Computed values

1. Sn₂SbVO₆ (Pmm2, orthorhombic): PET-OMat-S (machine-learned potential) minimum optical phonon frequency ω_min at the Γ point (imaginary modes negative) -41.81 cm^-1
2. indium sodium oxide (In₃Na₅O₄) (Pmm2, orthorhombic): SevenNet-l3i5 (machine-learned potential) minimum optical phonon frequency ω_min at the Γ point (imaginary modes negative) -108.2 cm^-1
3. Zr-Ni-Au-In compound Zr₂NiAuIn (Cmmm, orthorhombic), strained +1.2% in shear between [001] and [010]: revPBE density of states within about 0.2 eV of the Fermi energy 0.626 states/eV per atom, strain energy 0.546 meV/atom, τ 0.758 GPa
4. VB2 (P6/mmm), on the lattice of TiB2: revPBE density of states within about 0.2 eV of the Fermi energy 0.542 states/eV per atom, Fermi-surface average of vF 4.034 10⁵ m/s
5. barium copper telluride (Ba₂CuTe₃) (P6̄, hexagonal), pressure: 2 GPa: PBEsol V/N 43 A^3/atom
6. tantalum molybdenum vanadium carbide (Ta₃Mo₂VC₆) (Pm, monoclinic), under biaxial strain of -1.5% in the (100) plane: SevenNet-0 (machine-learned potential) V/N 11 A^3/atom
7. neodymium nickel germanide (NdNi₂Ge₂) (I4/mmm, tetragonal): LAK density of states within about 0.2 eV of the Fermi energy 0.853 states/eV per atom, spin polarization around the Fermi energy -30.10 %, largest atomic spin magnetic moment 2.882 μ_B
8. silver copper iodide (AgCuI₂) (P3m1, trigonal): HSE06 theoretical energy gap 2.5 eV